{"compound": "ZnCd3STe3", "space_group": "P3m1", "method": "PBEsol", "elastic constant C44 [GPa]": 12.68, "Poisson's ratio (Hill average)": 0.380, "longitudinal speed of sound in a polycrystal [km/s]": 3.257, "transverse speed of sound in a polycrystal [km/s]": 1.433, "elastic Debye temperature [K]": 154.5}
{"compound": "Y2SbO2", "space_group": "I4/mmm", "method": "SevenNet-l3i5 (machine-learned potential)", "elastic constant C44 [GPa]": 12.76, "Poisson's ratio (Hill average)": 0.353, "longitudinal speed of sound in a polycrystal [km/s]": 4.449, "transverse speed of sound in a polycrystal [km/s]": 2.122, "elastic Debye temperature [K]": 261.2}
{"compound": "Hf2WGa3", "space_group": "R-3m", "method": "PET-OMAD-S (machine-learned potential)", "elastic constant C44 [GPa]": 98.89, "Poisson's ratio (Hill average)": 0.265, "longitudinal speed of sound in a polycrystal [km/s]": 4.510, "transverse speed of sound in a polycrystal [km/s]": 2.551, "elastic Debye temperature [K]": 330.2}
{"compound": "TiAlSe", "space_group": "P4/nmm", "method": "MACE-MPA-0 (machine-learned potential)", "elastic constant C44 [GPa]": 62.01, "Poisson's ratio (Hill average)": 0.249}